| formula | case | functional | remark | core-level C 1s binding energy (from the vacuum level of the adsorbate-free surface, calibrated to one measured line) [eV] |
|---|---|---|---|---|
| α-cristobalite SiO<sub>2</sub>(101) slab with single (Q3) silanols at a coverage of 4.9 nm⁻² | C atom (in C13H17Hf; bonded to 3 H and Hf) of the adsorbed product of the step O-H* + Hf(MeCp)2Me(OMe) → O-Hf(MeCp)2Me* + MeOH, θ = 0.61 nm⁻² | r2SCAN ΔSCF on r2SCAN+rVV10 geometries | its lab check passed, but had no case like this; the product may have lower forms | 288.78 |